Task: estimate the DFT (PBEsol) result for the band of the skeletal bend at CH bonded to two C and Hf (the lower in wavenumber of 2 such; 4 modes per cell) at the reacting site after the step O-H* + HfCp2Cl2 → O-Hf(C5H5)2Cl* + HCl on hydroxylated α-cristobalite SiO₂(101) (single silanols, 4.9 OH/nm²) (1.6 nm² cell) (remark: not checked against measurements; the product may have lower forms; rough, from few k-points).
Answer: infrared band strength per cell, summed over the two in-plane axes 29 km/mol

Task: estimate the r2SCAN+rVV10 result for perovskite-phase CaTiO₃ with Bi occupying 2 of the Ca sites and Sc occupying 2 of the Ti sites in 8 formula units (one quasi-random cell, stress-free, space group P1) (remark: not checked against measurements).
Answer: avg. bond distance for Bi 2.389 Å, shortest nearest-neighbour bond length at Bi sites 2.255 Å, effective number of neighbours coordinating bismuth 6.1, maximum displacement of bismuth atoms from their ideal sites 0.40 Å, avg. bond distance for Ca 2.459 Å and shortest nearest-neighbour bond length at Ca sites 2.304 Å

Task: estimate the DFT (r2SCAN) result for C on Ga's site at the Ga core of the perfect 60° dislocation in GaAs (F-43m) (Burgers vector 1/2⟨110⟩, line along ⟨110⟩, glide plane (111), core structure: glide set, with a 5/7 ring and a single period, one defect per 16.0 Å of line).
Answer: shortest interatomic distance to C at the core in charge state 0 1.95 Å, net atomic charge of C at the dislocation core from Löwdin population analysis, charge state 0 -0.53 e, Hirshfeld magnetic moment of C at the dislocation core in charge state 0 0.55 Bohr magnetons, lowest-energy site to core center distance (q = 0) 1.2 Å and excess Voronoi volume of its most stable site in the clean dislocation core, for charge state 0 16.6 %

Q: What does r2SCAN with semicore states give for an In atom (bonded to 5 O at 2.06 to 2.26 Å) in amorphous In2O3 (defect-free, quenched sample 5) (remark: such values missed their lab check, which had only other elements; a learned potential made the glass)?
A: The C_Q (e²qQ/h) of ¹¹⁵In is 141 MHz.

Q: What does ωB97M-V/SMD//B3LYP-D4 with 12 explicit outer waters and a learned potential's vibrations give for the aqueous conversion of [Hg(NO3)2(H2O)4] (octahedral, singlet, ligand bound by 2 O) to [Hg(NO3)2(H2O)3] (trigonal bipyramidal, singlet, ligand bound by 2 O) (balanced by liquid water; ligand, in any protonation state: nitrate) (remark: not checked against measurements; unsure by about 10 kJ/mol)?
A: The ΔG° at 25 °C is 8.0 kJ/mol.

Q: What does harmonic transition-state theory on r2SCAN+rVV10//rev-vdW-DF2 give for the reaction AlClI2* → AlClI* + I* on Al-terminated D023-ZrAl3(110) (remark: the same calculation in rev-vdW-DF2 missed its lab check on barriers; the saddle is mainly another motion than the bond's breaking)?
A: The log10 of the forward rate coefficient in s⁻¹ at 200 °C is 11.8, the log10 of the forward rate coefficient in s⁻¹ at 300 °C is 11.9, the log10 of the forward rate coefficient in s⁻¹ at 400 °C is 12.0, the log10 of the site-normalized backward rate constant in s⁻¹ at unit coverages, 300 °C is 10.3 and the log10 of the reactive sticking coefficient at 300 °C is 0.0.

Q: What does DD-PBE0 on HSE06 geometries give for a Sc-on-Si substitution complexed with a vanadium-on-Si substitution in 4H-silicon carbide (P6₃mc, No. 186) (4H polytype, charge +1, spin 1/2, on the quasi-cubic site of Si and the quasi-cubic site of Si, about C1 symmetry, nucleus: V with 4 C at 1.83 to 1.93 Å, part of the defect, 5.13 Å from the atom with the most spin) (remark: transition-metal guests' couplings missed their lab check)?
A: The isotropic ⁵¹V hyperfine coupling constant is 2.22 MHz and the dipolar ⁵¹V hyperfine coupling T (A∥ = a_iso + 2T) is -0.29 MHz.

Q: What does optB88-vdW//rev-vdW-DF2 give for the reaction Ni(iPr-amd)2* → Ni(iPr-amd)* + iPr-amd* on Al/Ni-terminated NiAl(110) precovered with 12.2 Al per nm² (1.64 nm² cell, iPr-amd: N,N'-diisopropylacetamidinate) (remark: the same calculation in rev-vdW-DF2 missed its lab check on clean surfaces' barriers; the saddle has no imaginary mode on a rigid slab; the surface itself rearranges; the clean surface was searched harder than the layer; it binds differently on the clean surface)?
A: The change in transition-state energy from the clean surface, with both energies relative to the gas is -1.48 eV.

Task: estimate the ωB97M-V//r2SCAN+rVV10 result for the ligand transfer F* + B(NMe2)3 → NMe2* + BF(NMe2)2, which hands NMe2 to a top Zn atom (originally bonded to 4 F and 1 O) on fluorinated ZnO(101̄0) in the wurtzite structure, 11.9×10¹⁴ F/cm² (1.34 nm² cell) (remark: not checked against measurements; the surface is metastable, as it has a lower form).
Answer: reaction energy from the separated reactants to the separated products, in the surface's lowest form found -0.79 eV

Q: What does rev-vdW-DF2 on r2SCAN+rVV10 geometries give for the reaction Te-O + NH3 → Te-NH2 + H-O of one molecule with one Te-O bond in glassy TeO₂ (at one 2.03 Å bond picked as typical, with the attacked Te bonded to 4 O, and the leaving O to 2 Te at an angle of 123° to the bond) (remark: barely checked against measurements; a learned potential made the glass; probably about 0.2 eV too low, to judge by coupled cluster on molecules; the attacked bond doesn't fully break)?
A: The energy of the activated complex relative to the free gas and the bare glass is 2.01 eV.

Task: estimate the r2SCAN+rVV10 result for an O atom (bonded to H and C) of intact adsorbed acetic acid on bare Cu(100) surface (coverage 0.99 per nm²).
Answer: bonded O–H distance 0.99 Å, bonded O–C distance 1.32 Å and height h above the top non-H atom of the adsorbate-free slab 3.0 Å

Task: estimate the B3LYP-D4/C-PCM result for the second intermediate in the aqueous cleavage of the Si-N bond of Si(NH2)2-NH in the ring Si(NH2)2NH(SiH2NH)3 (a cluster model of silicon nitride) by F⁻ (3 further explicit waters, etchant at 1 mol/L, associative path; at this point: adduct).
Answer: Si–N distance to the leaving group 1.750 Å, new-bond length d(Si–F) 1.726 Å and angle subtended at the central atom by the added group and the leaving group 92 degrees

Task: estimate the one-shot HSE06 on r2SCAN+rVV10 orbitals and geometries result for a free-standing (011) slab of polar orthorhombic (Pca21) ZrO₂ with 12 cation layers (polar axis c, bare) (remark: not checked against measurements; it may have no barrier to the lower form; only metastable; the k-mesh can miss a band edge).
Answer: ionisation energy EI on the P+ side 4.69 eV, ionisation potential at the negatively polarised face 7.01 eV, P+ surface electron affinity 1.54 eV, P− surface electron affinity 3.86 eV and computed electronic band gap (counting any surface states) 3.1 eV

Q: What does harmonic transition-state theory on rev-vdW-DF2 give for the decomposition of adsorbed Co(CH₃N(CH₃)CH₂CHN(CH₃)CH₃)Cl₂ into adsorbed CoCl₂ and adsorbed CH₃N(CH₃)CH₂CHN(CH₃)CH₃ on the Si-terminated (111) surface of CoSi₂ (remark: this method missed its lab check on barriers)?
A: The log10 of the site-normalized backward rate constant in s⁻¹ at unit coverages, 300 °C is 9.1.

Q: What does optB88-vdW//rev-vdW-DF2 give for the reaction RuCl2(CO)3* + AlCl3* → RuCl(CO)3* + AlCl4* on Al/Ru-terminated RuAl(110) (remark: the same calculation in rev-vdW-DF2 missed its lab check; a much lower path may exist)?
A: The reaction barrier referenced to the separately adsorbed reactants is 1.44 eV.

Task: estimate the DD-PBE0 on HSE06 geometries result for Hf on La's site next to Zr on La's site in hexagonal La2O3 (P-3m1) (charge +1, spin 1/2, about Cs symmetry, nucleus: Hf with 6 O at 2.12 to 2.14 Å, part of the defect, 4.0 Å from the atom with the most spin) (remark: this charge is never the stable one).
Answer: net spin within the atom's Voronoi cell 0.005 electrons

Task: estimate the DFT (LDA) result for an SnS-type monolayer of SiGeSeTe (Si and Te above, Ge and Se below) (in a form that is relaxed from a start with the two planes slid opposite ways, and the metals close together between the chalcogens, on the polar form's lattice) (remark: not checked against measurements; the gap closes, so it's sensitive to the k-mesh).
Answer: total energy with respect to the polar structure -160.77 meV per 4-atom cell

Q: What does ωB97M-V/SMD//B3LYP-D4 give for the aqueous cleavage of the Si-N bond of Si(NHSiH3)2(OH)-NHSiH3 (a cluster model of silicon nitride) by HF with HCl (3 further explicit waters, etchant at 1 mol/L, its parts already together, associative path) (remark: this method missed its lab check)?
A: The free energy of intermediate 2 (an adduct) with respect to the isolated reactants at 25 °C is -13.8 kJ/mol and the relative free energy ΔG of the adduct INT3 at 25 °C with the separated reactants as reference is -38.8 kJ/mol.

Q: What does LAK on r2SCAN geometries give for an O atom (bonded to 3 In and 1 Ga; 3.49 Å from the defect) at interstitial H (charge +1; as a hydroxyl; nearest metals Ga at 2.4 Å, In at 2.6 Å, In at 2.7 Å, In at 2.9 Å and Ga at 3.1 Å) in a-In-Ga-O (cation ratio In:Ga = 1:2) (remark: such values missed their lab check; a learned potential made the glass)?
A: The NQCC C_Q for ¹⁷O is 1.31 MHz.

Q: What does r2SCAN+rVV10 give for a V atom occupying the Sn lattice site in an unsupported 1T-SnS₂ monolayer (remark: such values missed their lab check)?
A: The ε(2+/+) − Ev is -0.31 eV, the Ec − ε(2+/+) is 2.27 eV, the vacuum-referenced (+2/+1) charge transition level is -7.43 eV, the ε(+/0) − Ev is 0.34 eV, the donor ionization energy (+/0) is 1.61 eV and the vacuum-referenced (+1/0) charge transition level is -6.77 eV.

Q: What does PBEsol ΔSCF on r2SCAN+rVV10 geometries give for an O atom (in a molecule with no bond to the surface; bonded to C and Si; accepting 2 H bonds from O) of intact adsorbed SiMe3(OMe) on hydroxylated α-Al₂O₃ (0001) facet with bridge-bonded OH at a surface concentration of 15.3/nm² (coverage 0.73 per nm²) (remark: its lab check passed, but had no case like this)?
A: The O 1s binding energy (referenced to the vacuum level of the adsorbate-free surface, calibrated to one measured line) is 537.08 eV and the ΔEB(O 1s) relative to the substrate line is 2.74 eV.

Q: What does HSE06 on r2SCAN geometries give for a Zn atom (bonded to 4 O; 3.37 Å from the defect) at interstitial H (charge -1; as H on metal; nearest metals In at 1.8 Å, In at 2.1 Å, Zn at 2.2 Å, Zn at 2.4 Å and Zn at 3.2 Å) in amorphous In-Ga-Zn oxide (In:Ga:Zn = 1:1:4) (remark: such values missed their lab check; a learned potential made the glass; usually not the lowest form at this charge)?
A: The nuclear quadrupole coupling constant C_Q of ⁶⁷Zn is -20.6 MHz.

Q: What does PBEsol ΔSCF on r2SCAN+rVV10 geometries give for a C atom (bonded to 3 H and O) of intact adsorbed MeOH on amorphous Ta2O5 with 4.7 OH per nm² (coverage 0.79 per nm²) (remark: not checked against measurements; one small patch, and a learned potential made the glass; the surface is metastable, as it has a lower form)?
A: The shift in carbon 1s binding energy from that of C bonded to 3 H and O in methanol vapor is -0.98 eV.

Task: estimate the LAK on r2SCAN geometries result for ZnSe (F-43m) with Na replacing 1.56% of the Zn atoms (3.4×10²⁰ cm⁻³) (periodic array of neutral dopants, at the undoped r2SCAN lattice, no spin-orbit coupling) (remark: not checked against measurements).
Answer: host-core-aligned shift of the valence band maximum (VBM) with doping 0.054 eV, Bloch spectral weight of the VB edge 91 %, projection of the VBM state onto Na 0.1 %, dopant-induced CB edge shift (host-core reference) 0.048 eV, unfolded spectral weight of the conduction band minimum 98 % and Na character at the bottom of the conduction band 0.1 %

Q: What does rev-vdW-DF2 give for the band of the antisymmetric C-H stretch of CH2 bonded to C and Ru (2 modes per cell) at the reacting site after the step Ru(dmbd)(CO)3 → Ru(dmbd)(CO)2* + CO* (dmbd = 2,3-dimethylbutadiene) on pristine Mo(110) (1.1 nm² cell) (remark: not checked against measurements; the product may have lower forms)?
A: The out-of-plane IR intensity per cell is 0.9 km/mol.

Q: What does DFT (r2SCAN) give for an O atom (bonded to 2 In and 2 Zn; 2.84 Å from the defect) at two interstitial H from a split H2 (charge 0; as one H on metal and a hydroxyl; the metals nearest to either H are Zn at 1.6 Å, Zn at 2.4 Å, Zn at 2.5 Å, In at 2.6 Å and In at 2.7 Å) in a-In-Zn-O (cation ratio In:Zn = 1:5) (remark: not checked against measurements; a learned potential made the glass; includes a lasting rearrangement of the glass; with the core hole its sign may differ)?
A: The initial-state oxygen 1s core-electron binding energy minus its mean value in the film without defects is -0.13 eV and the initial-state chemical shift of the O 1s XPS binding energy from the same atom's defect-free value is -0.03 eV.

Task: estimate the RPBE//rev-vdW-DF2 result for the reaction SiCl₃OC(CH₃)(CHC(CH₃)(O))* ⟶ acac* + SiCl₃* on a ScSi(010) slab terminated by Sc and Si (cell axes ordered c < a < b) (acac: acetylacetonate) (remark: a lower, chelated state may have been missed; the path may rise further; it probably has a faster way to split; only an estimate, as no saddle converged).
Answer: activation energy from the adsorbed reactant 0.11 eV

Task: estimate the r2SCAN+rVV10 result for Mn4/Ti(0001) (unreacted with the surface) (remark: this method missed its lab check; rests on an intact structure that is metastable against reacting with the surface; the slab's magnetism may be an artefact; its magnetic state differs between methods).
Answer: energy difference between heaped or upright and flat-lying structures (former minus latter) 1.22 eV

Task: estimate the ωB97M-V//r2SCAN+rVV10 result for the reaction Hf* + TMEDA(g) → Hf(TMEDA)* (TMEDA = tetramethylethylenediamine) at a top Hf atom (originally bonded to 6 F) on amorphous HfOF2 (1.39 nm² cell) (remark: not checked against measurements; one site of one small amorphous model).
Answer: ΔE_uptake of the ligand -2.26 eV

Task: estimate the PBEsol on HSE06 geometries result for a Zr-on-Al substitution (ZrAl) in 2H-aluminum nitride (charge -1, spin 1, about C3v symmetry, nucleus: Al with 4 N at 1.89 to 1.92 Å, 4.58 Å from the atom with the most spin) (remark: the isotropic part lacks core polarization).
Answer: isotropic component of the aluminum-27 hyperfine interaction -1.42 MHz and ²⁷Al dipolar hyperfine coupling b (A∥ = a_iso + 2b) -0.22 MHz

Q: What does DFT (r2SCAN) give for an O atom (bonded to 1 In and 2 Ga; 2.72 Å from the defect) at an O vacancy holding one H (charge -1; as H on metal; the missing O was bonded to 1 In and 2 Ga; nearest metals Ga at 1.6 Å, Ga at 1.6 Å, In at 2.3 Å, In at 3.4 Å and Ga at 3.6 Å) in a-In-Ga-O (cation ratio In:Ga = 1:1) (remark: not checked against measurements; a learned potential made the glass; metals trap two of the electrons, and in HSE06 such forms are almost never as stable as charge +1; without the cell's charged background, about 0.2 eV higher per unit of positive charge; with the core hole its sign may differ)?
A: The initial-state oxygen 1s core-electron binding energy minus its mean value in the film without defects is 0.33 eV and the initial-state chemical shift of the O 1s XPS binding energy from the same atom's defect-free value is -0.13 eV.

Q: What does ωB97M-V/C-PCM//B3LYP-D4 give for the aqueous cleavage of the Ga-O bond of Ga(OH)2(H2O)-OIn(OH)2(H2O) (a cluster model of an oxide of In, Ga, Zn or Sn, such as IGZO or ITO) by oxalic acid (3 further explicit waters, etchant at 1 mol/L, a path on which the metal first binds the new group) (remark: this method missed its lab check; includes the metal's uptake of water; the metal may hold too few waters; forms with a further bridge, which can be much lower, were left out)?
A: The G(reactant complex) − G(separated reactants) at 25 °C is -22.9 kJ/mol, the ΔG‡(TS1) vs. separated reactants (Ga–O formation, 25 °C) is -39.9 kJ/mol, the G(intermediate) − G(separated reactants) at 25 °C (bond intact, new non-aqua ligand on the metal) is -75.9 kJ/mol, the ΔG‡(TS2) with respect to the separated reactants for Ga–O bond scission at 25 °C is -25.8 kJ/mol and the product-complex free energy at 25 °C, referenced to the free reactants is -30.9 kJ/mol.